amorphous-phase InGaZnO4, Zn atom (with a share of the trapped electrons; neighbours O at 1.97, 2.04 and 2.05 Å; nearest metal Ga at 2.50 Å; 4.31 Å from the defect) at interstitial H (charge -1; as a hydroxyl; nearest metals Ga at 2.2 Å, Zn at 2.3 Å, Ga at 2.7 Å, Ga at 2.7 Å and In at 3.0 Å) by HSE06 on r²SCAN geometries (remark: such values missed their lab check; a learned potential made the glass; metals trap two of the electrons, and in HSE06 such forms are almost never as stable as charge +1) => electric quadrupole interaction constant C_Q(⁶⁷Zn) -19.6 MHz, electric-field-gradient (EFG) asymmetry η 0.40